Calculations on gaseous CoCl2(OMe2) (name: dichloro(dimethyl ether)cobalt) with binary-encounter-Bethe (BEB) theory on G0W0 levels//ωB97X-D3(BJ) (remark: not checked against measurements) yield a σ_ion (total, electron impact, 100 eV) of 17.0 Å², a σ_ion (total, electron impact, 200 eV) of 14.2 Å², a σ_ion (total, electron impact, 500 eV) of 8.78 Å² and a σ_ion (total, electron impact, 1000 eV) of 5.45 Å². With HSE06 on r²SCAN geometries, we obtain for an In atom (bonded to 6 O at 2.08 to 2.30 Å) in amorphous mixed oxide of indium, gallium and zinc in the atomic proportions 2:3:1 (quenched, defect-free, sample ID 5) (remark: such values missed their lab check, which had only other elements; a learned potential made the glass; the sign means little, as η is near 1) an indium-115 quadrupolar coupling C_Q of -270 MHz. Calculations on the band of the bend of OH bonded to Si (mixed with the Si-O stretch of OH bonded to Si; motion of the slab's own bonds; the lower in wavenumber of 2 such; 4 modes per cell) at the reacting site after the step O-MoOCl3* + H2O → O-MoOCl2(OH)* + HCl (earlier: MoOCl4 binds at O-H and loses Cl as HCl) on α-cristobalite SiO2(101) with 4.9 single silanols per nm² (1.6 nm² cell) with r²SCAN+rVV10 (remark: such values missed their lab check in r2SCAN+rVV10; the product may have lower forms) yield a harmonic vibrational frequency (intensity-weighted average) of 974 cm-1. With HISS, we obtain for La_Hf in HZO (Pc) (total spin moment of 1 μB in the 0 charge state and 0 μB in the -1 charge state) (remark: the same atoms are lower as another defect; such values missed their lab check) a photon energy of vertical emission on electron capture at charge 0, if radiative of 3.84 eV. With HSE06, we obtain for the (Mg_Si + Hf_Si) complex in β-silicon nitride (charge -1, spin 1/2, about Cs symmetry, nucleus: N with 3 Si at 1.75 to 1.77 Å, 2.86 Å from the atom with the most spin, mean of 2 alike) a PAW-sphere p spin population of the atom of 0.058 electrons. With rev-vdW-DF2, we obtain for adsorbed SiI3 on the Mo–Si-terminated t-MoSi2(110) surface (t = tetragonal) a shortest I-Mo distance (adsorbate I, surface Mo) of 2.86 Å, a shortest Si-Mo distance (adsorbate Si, surface Mo) of 2.47 Å, a shortest Si_ads–Si_surf distance of 2.83 Å and a r_max(I–Si), adsorbate-internal bonds of 2.87 Å. Calculations on an O atom (bonded to 3 Ga at 1.85 to 1.93 Å) (the higher in coupling of 2 such) in amorphous oxide of In and Ga in the atomic ratio 1:5 (quenched, defect-free, sample ID 3) with r²SCAN (remark: such values missed their lab check; a learned potential made the glass) yield a ¹⁷O QCC (C_Q) of 6.71 MHz and an EFG asymmetry parameter η of 0.13. With LAK on r²SCAN geometries, we obtain for an O atom (bonded to 2 In and 2 Zn; 2.66 Å from the defect) at an O vacancy holding one H (charge +1; as H on metal; the missing O was bonded to 2 In and 1 Zn; nearest metals In at 2.1 Å, Zn at 2.5 Å, Zn at 2.6 Å, In at 2.7 Å and Zn at 3.2 Å) in amorphous mixed oxide of indium, gallium and zinc in the atomic proportions 2:1:2 (remark: such values missed their lab check; a learned potential made the glass) a ¹⁷O QCC (C_Q) of 2.58 MHz.